DFT results

rhombohedral HfSn3S7Se in R3m (biaxial ε∥ = -1.6%, (0001) plane) was studied in AM05, where its computed smallest direct gap equals 0.633 eV.
tetragonal Sc5Co4Sb in P4/mmm (nonmagnetic calculation) was studied in PBEsol+SOC, where its density of states within about 0.4 eV of the Fermi level equals 0.587 states/eV per atom and its energy relative to the ferromagnetic start equals 2.93 meV per Co atom.
Within EAM (force field), monoclinic Fe2Co5Ni5 in C2/m (biaxial ε∥ = +1%, (010) plane) is found to have an energy relative to the unstrained cell of 0.946 meV/atom and a mean in-plane stress, positive in tension of 1.291 GPa.
tetragonal Ti7Bi in I4/mmm was studied in RPA@r²SCAN, where its formation energy equals -0.07 eV per atom.